DFT results

MACE-MPA-0 (machine-learned potential) gives SrPd2Si2 (P4/nmm) an atomic volume of 18.8 A^3/atom.
PBEsol gives Ti3CoNi2Si3 (#156) a near-Fermi-level density of states (DOS, window half-width ≈ 0.2 eV) of 0.506 states/eV per atom.
r2SCAN gives Sn4Si3Ge (P3m1) (+0.75% biaxial strain in the (0001) plane) a theoretical energy band gap of 0.24 eV.
rMGGAC gives SrPbPI (Pmm2) an optical transition energy (median) of 4.701 eV.
SevenNet-0 (machine-learned potential) predicts that SrNiPdSn (#187) has an E_f of -0.51 eV per atom.
r2SCAN+rVV10 gives NbMo3SSe7 (P3m1) (-0.8% biaxial strain in the (0001) plane) a strain perpendicular to the (0001) plane of 0.347 %.
PBEsol gives Cd4Sn3Se2Te5 (#160) an E_f of -0.32 eV per atom.
rVV10 gives TaMnPt6 (#123) a bulk elastic modulus of 223 GPa.
r2SCAN gives Cu2HgSnSTe3 (Cm) (+1% uniaxial strain along [010]) an atomic volume of 28.0 A^3/atom.
PBEsol gives TlPbBr3 (Pnma) an atomic volume of 32.0 A^3/atom.
OFR2 gives MnFe3 (#194) (remark: doubtful) an E_f of 0.12 eV per atom.
PBEsol gives IrGa4Al (#140) (-2.4% (001) biaxial strain) a theoretical energy band gap of 0.00 eV.
r2SCAN+rVV10 gives CdHg4SeTe4 (Imm2) an atomic volume of 33.4 A^3/atom.
LDA gives MgCr5Te8 (#216) a magnetization M of 1.14 μ_B/atom.
LDA gives Fe2CoNi9 (#123) an atomic volume of 10.2 A^3/atom.
HSE06 gives Mg3NbAu4 (#123) (+2% (001) biaxial strain) (remark: doubtful: the k-mesh, or the interpolation on it, may be too coarse) a near-Fermi-level density of states (DOS, window half-width ≈ 0.2 eV) of 0.368 states/eV per atom.